First-principles data

Q: What does transition-state theory on optB88-vdW//r2SCAN+rVV10 (no better than guessing on published processes) give for the initial uptake of MoF6 after the inhibitor bis(dimethylamino)dimethylsilane (100 Pa; a full layer wherever it stays) on bare W(110) surface versus an amorphous Si3N4 surface with 4.3 NH2 per nm² and 4.3 NH per nm² (10 Pa precursor partial pressure) (remark: r2SCAN+rVV10 missed its lab check on sticking probabilities; first steps on ideal surfaces, not a film's selectivity; one patch of a glass that a learned potential made; the limits are for a further step that takes 1 s or no time; the slab has a lower form; this approach missed its lab check on selectivity; uptake on W(110) may be too high)?
A: The lower bound on the uptake rate on W(110) relative to that on Si3N4 at 550 °C, as log10 is 1.4 and the log10(uptake rate on W(110) / uptake rate on Si3N4) at 550 °C, upper limit is 2.4.